At the HSE06 level, ScInLa2Se6 in Pm (remark: doubtful: the cell and its end members may not have kept one structure) shows an energy of mixing from ScLaSe3 and InLaSe3 in the P21/m structure of 27.09 meV/atom.